K5AuO2Te (P4/mmm), neutral K vacancy (10-fold site), 36-atom cell, from the pure elements / r2SCAN+D3(BJ) / defect formation enthalpy ΔHf: 2.70 eV
Ba₂PdZn₃Ga₄ (P4̄m2), neutral Ba vacancy, 30-atom cell, from the pure elements / optB88-vdW (remark: doubtful: it includes the strain energy of another functional's geometry) / defect formation enthalpy ΔHf: 3.01 eV
WMoSi₄C₆ (P3m1), neutral C vacancy (site 5 of 6), 48-atom cell, from the pure elements / HSE (remark: doubtful: it includes the strain energy of another functional's geometry) / defect formation enthalpy ΔHf: 1.74 eV
Mg12PtIn3 (P4/mmm), neutral In interstitial, 32-atom cell, from the pure elements / HSE (remark: doubtful: it includes the strain energy of another functional's geometry) / defect formation enthalpy ΔHf: 1.25 eV